Simulation summary

At the PBE0-D3(BJ)//ωB97X-D3(BJ) level, the gas-phase ion-pair formation e⁻ + ZnCpMe → ZnMe⁺ + Cp⁻ + e⁻ (remark: not checked against measurements) shows a thermodynamic threshold energy at 0 K of 8.55 eV.